First-principles data

compound  case  method  energy relative to the unstrained cell [meV/atom]  uniaxial stress, positive in tension [GPa]
3R-tungsten disulphide  -1.2% strain applied along the [1-100] axis  LDA  1.926  -3.071